| Compound | Symmetry | Case | Theory | Result |
|---|---|---|---|---|
| monoclinic Pt5Se4 | P2_1/c | -3% isotropic strain within the (001) plane | DFT-r2SCAN | calculated band gap 0.00 eV |
| tetragonal ZnFeCs6Cl10 | I-42m | - | PET-OMat-S (machine-learned potential) | formation energy -1.85 eV per atom |
| BaSb2O6 | P-31m | - | PBE0@PBE | calculated smallest direct gap 5.329 eV |
| EuRh6Pb6 | Cmcm | - | PBE+U | formation energy -0.14 eV per atom |